Computed values

When the first transition state in the aqueous cleavage of the Si-Si bond of SiH3-SiH3 (a cluster model of silicon) by water (helped by H3PO4) (3 further explicit waters, etchant at 1 mol/L, direct path with no adduct; at this point: Si-O forms, Si-Si breaks and H transfer) is calculated with ωB97M-V/SMD//B3LYP-D4, the Wiberg bond index (WBI) for the Si-Si bond to the departing group is 0.40, the IAO charge on the central Si atom is 0.86 e, the IAO charge on the leaving Si is -0.13 e and the forming-bond Si–O Wiberg index is 0.56.
We ran r2SCAN+rVV10 on the removal of one surface atom as Ge(g) on initially clean Ge(100)-p(2×2) with buckled dimers after adsorption of 1.6 N atoms per nm² (surface unit cell of 1.28 nm²) (remark: not checked against measurements; a rebuilt layer, which a real surface needn't reach; an upper bound) and found that its lowest removal energy found among the sites, with any ligands supplied by the surface is 4.78 eV.
When cobalt (Co) (P6₃/mmc) (relaxed [21̄1̄0] tensile loading at a fixed hydrostatic pressure of 8 GPa, with the pressurized crystal as the stress and strain reference) is calculated with PBEsol, the ΔV/V0 at 10% tensile strain is 2.7 %.
When substitutional B on the Si site neighboring substitutional N on the O site in α-quartz silica (charge -1, spin 1/2, about C1 symmetry, nucleus: Si with 3 O at 1.63 Å and 1 N at 1.69 Å, 1.69 Å from the atom with the most spin) is calculated with r2SCAN on HSE06 geometries (remark: the isotropic part lacks core polarization), the isotropic HFCC of ²⁹Si is 47.3 MHz and the ²⁹Si anisotropic hyperfine parameter b (with A∥ = a + 2b) is -2.11 MHz.
When the etch step (*N)2SiF2 + HF(g) → (*N)SiF3 + *NH (HF breaking the Si-N back bond, with a neighbouring group of the surface as the proton's relay; once the site has reacted with 1 HF; the site also has a dative bond to *NH) on a-Si₃N₄ with 4.3 NH₂/nm² and 4.3 NH/nm² (at the Si that starts bonded to F at 1.64, F at 1.68, N at 1.86, N at 1.96 and N at 1.97 Å, whose 1.86 Å bond breaks, 1.16 nm² cell) is calculated with r2SCAN+rVV10 (remark: not checked against measurements; one patch of a glass that a learned potential made; one site of one small amorphous model; the surface is metastable, as it has a lower form), the adsorption energy E_ads before reaction (negative = exothermic) is -0.95 eV and the E(product) − E(separated reactants) at the best site found is -4.16 eV.
When Sb adatom on freestanding monolayer 1T-PtSe₂ is calculated with HSE06, the highest thermodynamically stable charge state is 1 e and the smallest stable q (signed) is -1 e.
We ran transition-state theory on r2SCAN+rVV10 on the reaction Ru(tmm)(CO)3 → C7H5O3Ru* + H* (by C-H scission; Ru(tmm)(CO)3 = tricarbonyl(trimethylenemethane)ruthenium) at a full inhibitor layer of ethanol (bound by EtOH → C2H5O* + ½ H2; 5.9 per nm²), less one molecule per cell, on clean Mo(110) surface (1.54 nm² surface unit cell, gas-phase pressure of 10 Pa) (remark: not checked against measurements; a lower path may exist; assumes that the H is carried off; from a constrained structure, not a true saddle; the inhibitors move aside, over an unknown barrier; the reference layer relaxed to a lower form; the top may be a constrained point on the way into the layer; with estimated vibrations) and found that its log₁₀ of the net reaction rate per surface site (s⁻¹) at 150 °C, side reactions ignored is -6.8, its log₁₀ of the net reaction rate per surface site (s⁻¹) at 250 °C, side reactions ignored is -5.8 and its log₁₀ of the net reaction rate per surface site (s⁻¹) at 350 °C, side reactions ignored is -5.1.
We ran HSE06 on r2SCAN geometries on an In atom (bonded to 6 O; to 5 O without the defect; 2.61 Å from the defect) at an O vacancy (charge +2; the missing O was bonded to 2 In and 1 Ga; nearest metals In at 2.1 Å, Ga at 2.5 Å, In at 2.6 Å, In at 3.2 Å and In at 3.3 Å) in amorphous indium gallium oxide with an atomic In:Ga ratio of 1:1 (remark: such values missed their lab check, which had only other elements; a learned potential made the glass; includes a lasting rearrangement of the glass) and found that its ¹¹⁵In quadrupolar coupling constant C_Q is 192 MHz.
When the gas-phase reaction BCl(OiPr)2 → B(OiPr)2 + Cl is calculated with a collision-limit estimate on ωB97M-V//PBE0-D3(BJ) (remark: not checked against measurements), the log10 of the upper limit to the high-pressure-limit rate constant (s⁻¹) at 200 °C is -40.5, the log10 of the upper limit to the high-pressure-limit rate constant (s⁻¹) at 300 °C is -30.4 and the log10 of the upper limit to the high-pressure-limit rate constant (s⁻¹) at 400 °C is -23.3.
We ran RPBE//rev-vdW-DF2 on TaCl₅* + AlCl₃* → AlCl₄* + TaCl₄* on Al₃Ta(110) (Al termination) (remark: close to its periodic image, so may depend on the cell's size; the barrier may be too low, as DFT didn't follow the whole path) and found that its reaction barrier referenced to the separately adsorbed reactants is 0.96 eV.
We ran r²SCAN on a Ga atom (bonded to 5 O and 1 H; to 5 O without the defect; 1.97 Å from the defect) at interstitial H (charge -1; as H on metal; nearest metals Ga at 1.7 Å, Ga at 2.0 Å, Ga at 2.5 Å, Zn at 2.9 Å and Ga at 3.1 Å) in amorphous Ga-Zn oxide (Ga:Zn = 5:1) (remark: not checked against measurements; a learned potential made the glass; usually not the lowest form at this charge; without the cell's charged background, about 0.2 eV higher per unit of positive charge; with the core hole its sign may differ) and found that its initial-state Ga 1s core-level binding energy shift relative to the Ga average in the defect-free film is -0.21 eV and its initial-state Ga 1s core-level binding energy shift relative to the same atom in the defect-free structure is -0.23 eV.
When an MFM capacitor at 0 V (ferroelectric: Pca21 Hf₀.₅Zr₀.₅O₂ (111), both electrodes: Rh (111)) (6 cation planes thick, ordered alloy, fcc Rh strained to fit the film, abrupt single-domain model, polarization counted from cubic fluorite, polarized from bottom to top, with one O vacancy just under cation plane 2 from the bottom (by its place in the cubic fluorite), on a site that is threefold in the bulk, one per 45 Å², neutral cell, planes counted from the interface that the polarization points away from) is calculated with r2SCAN+rVV10 (remark: not checked against measurements; the defect is spread over several sites), the average atoms-in-molecules (AIM) charge per cation in cation layer 1 is 2.56 e, the average atoms-in-molecules (AIM) charge per cation in cation layer 2 is 2.67 e, the average atoms-in-molecules (AIM) charge per cation in cation layer 3 is 2.67 e, the average atoms-in-molecules (AIM) charge per cation in cation layer 4 is 2.67 e, the average atoms-in-molecules (AIM) charge per cation in cation layer 5 is 2.67 e and the average atoms-in-molecules (AIM) charge per cation in cation layer 6 is 2.54 e.
We ran r²SCAN on an O atom (bonded to 4 In; 2.34 Å from the defect) at interstitial H (charge -1; as a hydroxyl; nearest metals Ga at 2.4 Å, In at 2.6 Å, In at 2.6 Å, Ga at 2.8 Å and In at 2.9 Å) in amorphous indium gallium oxide with an atomic In:Ga ratio of 2:1 (remark: not checked against measurements; a learned potential made the glass; metals trap two of the electrons, and in HSE06 such forms are almost never as stable as charge +1; without the cell's charged background, about 0.2 eV higher per unit of positive charge; with the core hole its sign may differ) and found that its initial-state O 1s core-level binding energy shift relative to the O average in the defect-free film is 0.06 eV and its initial-state O 1s core-level binding energy shift relative to the same atom in the defect-free structure is 0.01 eV.
We ran r²SCAN on carbon (C) (Fd3̄m) (under [110] uniaxial tensile stress) (remark: past the first instability in r2SCAN) and found that its lateral strain ε_lat normal to the plane containing the load axis and [001] at 20% longitudinal tensile strain is -0.4 %, its lateral strain ε_lat normal to the plane containing the load axis and [001] at 22.5% longitudinal tensile strain is -0.5 %, its lateral strain ε_lat normal to the plane containing the load axis and [001] at 25% longitudinal tensile strain is -0.5 %, its lateral strain ε_lat normal to the plane containing the load axis and [001] at 27.5% longitudinal tensile strain is -0.7 % and its lateral strain ε_lat normal to the plane containing the load axis and [001] at 30% longitudinal tensile strain is -0.7 %.
We ran r2SCAN+rVV10 on wurtzite AlN doped with 33.3% Gd on the cation sites (0 GPa, one Al₃₂Gd₁₆N₄₈ quasirandom supercell, spatially uniform +P to −P switching through P6_3/mmc) and found that its ½ΔP on switching, c-axis component is 108.2 μC/cm², its average displacement of the anions with respect to the cations is 1.154 angstrom and its effective anion charge averaged over the switching path is -2.98 e.
We ran r²SCAN on self-trapped holes (a peroxide at charge +2) in amorphous InGaZnO4 of low density (5.24 g/cm³) (on atoms within a few Å of an O site at the top of the valence band, originally bonded to In at 2.06 Å, In at 2.08 Å, In at 2.09 Å, Fermi level at the conduction band minimum, against the perfect film) (remark: a learned potential made the glass; not checked against measurements, and a related check on crystals missed; one site in one model; includes a lasting rearrangement of the glass; the holes would rather be in the valence band) and found that its defect formation energy E^f[X^q] for q = +2 is 2.73 eV.
We ran HSE06 on substitutional N on the C site neighboring a Si vacancy in zinc blende silicon carbide (S = 3/2 defect in 3C, Q = 0, ~C_3v) (remark: a state with opposed spins is lower; not HSE06's ground state) and found that its total carbon spin population is 2.79 electrons, its total nitrogen spin population is 0.06 electrons and its total silicon spin population is 0.15 electrons.
When OH⁻-induced splitting of Ge(GeH₃)(SiH₃)(OH)-SiH₃ (SiGe model cluster) at its Ge–Si bond under aqueous conditions (associative pathway, 3 additional explicit waters, etchant concentration 1 mol/L) is calculated with ωB97M-V/SMD//B3LYP-D4 (remark: this method missed its lab check; the change with temperature is unreliable; ωB97M-V's barriers for Ge and SiGe are far above those from measured etch rates), the largest free energy barrier at 80 °C measured from the reactants or any preceding minimum is 98.4 kJ/mol and the log₁₀(k_TST/s⁻¹) per bond (80 °C, [etchant] = 1 M) is -1.7.
When the transformation of the adsorbed CCCHCHCH ring into CHCHCHCC* at the Si-terminated PtSi(011) surface (axes chosen so that b < a < c) is calculated with rev-vdW-DF2, the TS bond distance of the cleaving C–C bond is 2.65 angstrom, the magnitude of the TS imaginary frequency with the slab atoms held fixed is 210 cm-1, the Q_ads^TS (Bader, net) is -1.49 e and the zero-point energy correction to the forward activation energy is -0.09 eV.
We ran PBE0-D3(BJ)/SMD//B3LYP-D4 on the aqueous cleavage of the Ga-Sb bond of Ga(OH)2(H2O)-SbH2 (a cluster model of GaSb) by acid hydrolysis with H3O⁺ (3 further explicit waters, etchant at 1 mol/L, hydrolysis) (remark: this method missed its lab check; the metal has fewer neighbors than in many solids, so may react far more easily than its film; the metal may hold too few waters; ωB97M-V's barriers on metals are below measured ones) and found that its largest free energy barrier at 25 °C measured from the reactants or any preceding minimum is 88.0 kJ/mol and its log₁₀(k_TST/s⁻¹) per bond (25 °C, [etchant] = 1 M) is -2.6.
We ran transition-state theory on rev-vdW-DF2//r2SCAN+rVV10 on the reaction Hf(NMe2)4 → C8H23HfN4* + H* (by C-H scission; Hf(NMe2)4 = tetrakis(dimethylamido)hafnium) at a full inhibitor layer of iodoethane (bound by EtI → C2H5* + I*; 2.7 per nm²) on clean Cu(111) surface (1.48 nm² surface unit cell, gas-phase pressure of 10 Pa) (remark: not checked against measurements; the inhibitors move aside, over an unknown barrier; with estimated vibrations) and found that its Arrhenius activation energy of the reaction from the adsorbed state at 250 °C is 0.90 eV, its base-10 logarithm of the unimolecular rate constant from the adsorbed state in s⁻¹ at 250 °C is 1.2 and its base-10 logarithm of the reactive sticking coefficient, 250 °C is -12.9.
When the elementary step CHC* + * → CH* + C* on W(110) is calculated with harmonic transition-state theory on rev-vdW-DF2 (remark: this method missed its lab check on barriers), the log10 k_fwd (s⁻¹) at 200 °C is -0.5, the log10 k_fwd (s⁻¹) at 300 °C is 1.9, the log10 k_fwd (s⁻¹) at 400 °C is 3.6 and the log10(k_rev/s⁻¹) at 300 °C, per site at unit coverages is 0.4.
When nickel monosilicide (NiSi) (Pnma) (MnP structure with b < a < c, under uniaxial tensile stress in the [101] direction) is calculated with r²SCAN, the deformation energy ΔE at 1% strain in tension is 0.6 meV/atom, the deformation energy ΔE at 2.5% strain in tension is 4.0 meV/atom, the deformation energy ΔE at 3.1% strain in tension is 6.2 meV/atom and the deformation energy ΔE at 3.8% strain in tension is 8.9 meV/atom.
When the gas-phase dissociative ionization e⁻ + Mo(NtBu)2Cl2 → Mo(NtBu)Cl2⁺ + NtBu + 2 e⁻ is calculated with PBE0-D3(BJ)//ωB97X-D3(BJ) (remark: not checked against measurements; the double hybrid and the other functionals disagree), the thermochemical threshold at 0 K is 12.12 eV.
When HCN on Ru(0001) is calculated with optB88-vdW//rev-vdW-DF2 (remark: the same calculation in rev-vdW-DF2 missed its lab check on binding energies), the harmonic-oscillator adsorption free energy at 10 Pa, 200 °C is -0.65 eV, the harmonic-oscillator adsorption free energy at 10 Pa, 300 °C is -0.39 eV and the harmonic-oscillator adsorption free energy at 10 Pa, 400 °C is -0.14 eV.
When O-deficient site (V_O) with 2 F added, close to the a-HfO₂/a-InGa₃Zn₂O₈ interface (z = 1.0 Å into amorphous HfO₂, with z = 0 at interface 1) is calculated with HSE06 (remark: one site in one model; this method missed its lab check), the trap energy ET − EV for the +2/0 transition, with respect to the a-InGa₃Zn₂O₈ valence band is 1.04 eV.
We ran transition-state theory on r2SCAN+rVV10 on the reaction O-H* + Hf(NMe2)4 → O-Hf(NMe2)3* + HNMe2 (Hf(NMe2)4 = tetrakis(dimethylamido)hafnium) at a full inhibitor layer of (dimethylamino)trimethylsilane (bound by SiMe3(NMe2) + H* → SiC3H9* + C2H7N; 2.7 per nm²) on a-Al₂O₃ (7.2 OH/nm²) (1.11 nm² surface unit cell, gas-phase pressure of 10 Pa) (remark: not checked against measurements; one patch of a glass that a learned potential made; the slab has a lower form; with estimated vibrations) and found that its log₁₀ of the net reaction rate per surface site (s⁻¹) at 150 °C, side reactions ignored is -20.0, its log₁₀ of the net reaction rate per surface site (s⁻¹) at 250 °C, side reactions ignored is -17.2 and its log₁₀ of the net reaction rate per surface site (s⁻¹) at 350 °C, side reactions ignored is -15.3.
We ran r²SCAN on polar Pca2₁ ZrO₂ with anion-site N at 3.12% and charge-compensating O vacancies at 1.56% of the O sites ((111) thin film biaxially strained by +2%, Zr₃₂O₆₁N₂ simulation cell, single-domain state, x_1 along the long axis, x_3 along P measured from fluorite) (remark: not checked against measurements) and found that its piezoelectric stress constant e33 is -1.12 C m⁻², its piezoelectric stress constant e31 is -2.43 C m⁻², its piezoelectric stress constant e32 is -1.85 C m⁻², its piezoelectric stress constant e15 is -0.36 C m⁻² and its piezoelectric stress constant e24 is 0.76 C m⁻².
When an O atom (bonded to 3 Al of the surface; one of 3 alike) of reacted O3 (split into 3 × O (on Al)) on clean Al(111) surface (coverage = 0.91/nm2) is calculated with r2SCAN ΔSCF on r2SCAN+rVV10 geometries (remark: its lab check passed, but had no case like this; other products may be lower), the BE(O 1s) relative to the Fermi edge with single-line experimental calibration is 531.13 eV.
When the loss of one H atom from adsorbed CHNHCHC to the Ni(111) surface, leaving CCHNHC* and H* is calculated with harmonic transition-state theory on rev-vdW-DF2 (remark: this method missed its lab check on barriers), the log10 k_fwd (s⁻¹) at 200 °C is 10.0, the log10 k_fwd (s⁻¹) at 300 °C is 10.6, the log10 k_fwd (s⁻¹) at 400 °C is 11.0 and the log10(k_rev/s⁻¹) at 300 °C, per site at unit coverages is 7.0.
We ran PBEsol + Landauer transport on the (0 1 1̄)/(1 5 6̄) asymmetric tilt boundary of fcc rhodium with a 8.9° rotation around the common [111] axis (remark: the same calculation in r2SCAN missed its lab check; a lower structure may exist) and found that its area-specific resistance is 0.176 fΩ m², its mean probability of electron backscattering into the (0 1 1̄) grain for incidence from that grain is 28.3 %, its mean probability of electron backscattering into the (1 5 6̄) grain for incidence from that grain is 29.3 % and its G/A (Landauer) is 1.639 ×10¹⁵ S/m².
We ran HSE06 on r2SCAN geometries on an O atom (bonded to 2 In and 1 Ga at 1.83 to 2.14 Å) in amorphous In-Ga-Zn oxide (In:Ga:Zn = 1:2:1) (defect-free, quenched sample 4) (remark: such values missed their lab check; a learned potential made the glass) and found that its ¹⁷O quadrupole coupling constant (C_Q) is 6.34 MHz.